1. Pt2GeSi (P4mm), neutral Ge-on-Pt antisite (next to 4 Ge and 2 Si), 32-atom cell, from the pure elements: MACE-MPA-0 (machine-learned potential) defect formation energy 2.37 eV
2. trigonal TiMoS2Se2 (P3m1, No. 156), Mo_i^0 center, 24-atom cell, from the pure elements: RPBE (remark: doubtful: it includes the strain energy of another functional's geometry) defect formation energy 0.42 eV
3. HfZrCrN3 (P3m1), neutral Cr-on-Zr antisite, 24-atom cell, from the pure elements: rSCAN (remark: doubtful: it includes the strain energy of another functional's geometry) defect formation energy 2.55 eV
4. monoclinic ordered Sn0.5Ge2.5N4 (Pm, No. 6), V_N^0 center (site 7 of 8), 28-atom cell, from the pure elements: MACE-MPA-0 (machine-learned potential) defect formation energy 1.78 eV
5. tetragonal ordered Ge2.5Si0.5N4 (I-4, No. 82), Si_i^0 center, 28-atom cell, from the pure elements: TPSS (remark: doubtful: it includes the strain energy of another functional's geometry) defect formation energy 5.48 eV
6. orthorhombic ordered NbW0.5Mo0.5Se4 (Pmm2, No. 25), W_i^0 center, 24-atom cell, from the pure elements: DFT-LDA (remark: doubtful: it includes the strain energy of another functional's geometry) defect formation energy 1.51 eV
7. cubic niobium monoxide (NbO) (Pm-3m, No. 221), V_Nb^0 center, 24-atom cell, O-rich: DFT (PBEsol) defect formation energy -2.24 eV
8. wurtzite aluminum arsenide, V_As^0 center, 48-atom cell, As-rich: DFT (PBE) defect formation energy 4.11 eV
9. Hf5C4N (R-3m), neutral C interstitial, 30-atom cell, from the pure elements: DFT (PBEsol) defect formation energy 4.51 eV
10. Sn2GeSiO8 (Cmm2), neutral Si-on-Ge antisite, 48-atom cell, from the pure elements: rev-vdW-DF2 (remark: doubtful: it includes the strain energy of another functional's geometry) defect formation energy -2.79 eV
11. trigonal GaAl5P3As3 (P3m1, No. 156), P_Ga^0 center, 48-atom cell, from the pure elements: PET-MAD-S 1.6 (machine-learned potential) defect formation energy 2.54 eV
12. cubic ordered BeTe0.25Se0.75 (P-43m, No. 215), Se_i^0 center, 32-atom cell, from the pure elements: r2SCAN meta-GGA defect formation energy 2.81 eV